Computed values

According to DFT-r2SCAN, GaNiHf4 in No. 124 has a magnetic moment of 0.1 μB per atom. According to r2SCAN+U, NbCoBa4O8 in No. 65 has a magnetic moment of 0.0 μB per atom. At the DFT-r2SCAN level, Pt3MnSr2As4 in No. 115 shows a magnetic moment of 0.4 μB per atom. At the DFT-r2SCAN level, Au4Pd5V in No. 123 shows a magnetic moment of 0.0 μB per atom. According to r2SCAN+rVV10, Np2NaCsCl8 in No. 12 has a magnetic moment of 0.7 μB per atom. At the DFT-r2SCAN level, NbTaTi2 in No. 123 shows a magnetic moment of 0.0 μB per atom. According to DFT-r2SCAN, AlZnCoHf in No. 216 has a magnetic moment of 0.0 μB per atom. At the r2SCAN+rVV10 level, Pu3CeTl4Se8 in No. 166 shows a magnetic moment of 0.0 μB per atom.